DFT results

## Cd3Hg3S4Se2 (P3m1)
PET-OMAD-S (machine-learned potential) results
remark: without LO-TO splitting
ω_max(Γ): 283 cm⁻¹

## InAlPBr (P4mm)
rev-vdW-DF2 results
volumetric mass density: 4.049 g cm⁻³
mean nearest-neighbour distance: 2.736 Å
a: 3.505 Å
c: 8.436 Å
mean distance d_avg of the 4 nearest atoms from the Al site: 2.478 Å